| Crystal | Case | Theory | Remark | Result |
|---|---|---|---|---|
| In-Ga-Zn oxide (amorphous, 4:1:1 metal atomic ratio) | Zn atom (bonded to 5 O; to 6 O without the defect; 2.43 Å from the defect) at an O vacancy (charge +2; the missing O was bonded to 2 In and 2 Zn; nearest metals In at 2.0 Å, Zn at 2.4 Å, In at 2.7 Å, Zn at 2.8 Å and In at 3.4 Å) | r2SCAN meta-GGA | such values missed their lab check; a learned potential made the glass; includes a lasting rearrangement of the glass | C_Q(⁶⁷Zn) 20.6 MHz; quadrupolar asymmetry 0.66 |
| the gas-phase dissociation MoBr(CO)2 → Mo(CO)2 + Br | - | PBE0-D3(BJ)//ωB97X-D3(BJ) | not checked against measurements; a ground state's spin is unsure | bond dissociation energy at 0 K 3.74 eV |